Q: What does DFT (PBEsol) give for Ga₄YSr [I4̄m2]?
A: The min. optical phonon freq. at Γ (imag. as negative) is 55.34 cm^-1.